Task: estimate the DFT-HSE06 result for a C-for-O substitution next to an Al-for-Zr substitution in m-ZrO₂.
Answer: metastable (1−/2−) charge transition level above the VBM 3.47 eV, metastable (1−/2−) charge transition level below the CBM 1.74 eV, metastable (2−/3−) charge transition level above the VBM 3.31 eV and metastable (2−/3−) charge transition level below the CBM 1.90 eV